Calculated properties

ordered HgSe$_{0.4}$Te$_{0.6}$ (space group Imm2), (100)-oriented surface, film 9.2 angstroms in thickness by revPBE+D3 => conduction band minimum below the vacuum level 4.01 eV